- gaseous tetramethoxohafnium (Hf(OMe)4), Hf atom (bonded to 4 O), molecule in isolation: r²SCAN ΔSCF on r²SCAN+rVV10 geometries (remark: its lab check passed, but lacked some of these elements; less sure for a transition metal in a compound) Hf 4f7/2 chemical shift referenced to the hafnium atom bonded to 4 Cl in the free HfCl4 molecule -2.74 eV, initial-state contribution to the Hf 4f7/2 core-level shift relative to Hf bonded to 4 Cl in gas-phase HfCl4 -3.01 eV, Hf 4f7/2 core-level shift minus its initial-state part, relative to Hf bonded to 4 Cl in gas-phase HfCl4 0.27 eV